Formula  Space group  System  Functional  Result
Be₁₅Ga₂Mg₇Te₂₄  P1  -  HSEsol  computed E_gap 1.16 eV
AuGd₃O₆  P1̄  -  r²SCAN  computed E_gap 2.23 eV
AgV₃Zn₂  Cmme  non-spin-polarized  r²SCAN  heat of formation -0.01 eV per atom
Fe₈O₁₅Sb₂  R32  -  r2SCAN+U  heat of formation -1.64 eV per atom
TaTh₂  I4/mcm  -  r²SCAN  Wulff-shape surface energy Σγ_hkl A_hkl/ΣA_hkl 1.31 J/m^2; degree of flatness of the equilibrium particle shape 1; Wulff shape elongation 1.05; equilibrium crystal shape (ECS) sphericity Ψ 0.98; formation energy of a 5 nm nanoparticle 0.569 eV per atom
AlO₅Re  P4̄3m  -  PBEsol  D_calc 3.99 g cm⁻³; decomposition energy (negative if stable) 172 meV atom⁻¹
BaCuN  C2/c  -  r²SCAN  heat of formation -0.49 eV per atom
Ta3Ru8Sn5  P4/mmm  -  r²SCAN  atomic volume 16.2 Å³ per atom